Calculated properties

At the DFT-PBEsol level, W3MoGe3Si5 (P4mm) (-1.2% biaxial strain in the (001) plane) shows a (001) out-of-plane strain of 0.572 %.
According to DFT-PBE, Ta4Ge3 (R3m) has a V/N of 17.4 Å³/atom.
According to DFT-PBE, RuTiSr2O6 (P4/mbm, #127) (-1% biaxial strain parallel to (001)) has an a of 5.495 Å, a c lattice constant of 8.037 Å, a D_calc of 5.750 g/cm3, an avg. NN distance rNN of 2.093 Å, a minimum distance from Ru to its nearest neighbors of 1.977 Å and a longest center-to-vertex distance in the Ru coordination polyhedron of 2.038 Å.
According to PBE+D3, PbGeAs2 (R3m, #160) (remark: doubtful: it includes the strain energy of another functional's geometry) has an enthalpy of formation of 0.12 eV/atom.